{"formula": "Al3Ir3Ti2HfMg3", "sg": "No. 44", "xc": "r²SCAN", "enthalpy of formation [eV per atom]": -0.72}
{"formula": "MnTa3S8", "sg": "No. 166", "xc": "rVV10", "enthalpy of formation [eV per atom]": -1.01}
{"formula": "PdLaSb", "sg": "No. 216", "xc": "LDA", "enthalpy of formation [eV per atom]": -1.12}
{"formula": "WPtAl2", "sg": "P4/mmm", "xc": "r²SCAN", "enthalpy of formation [eV per atom]": -0.45}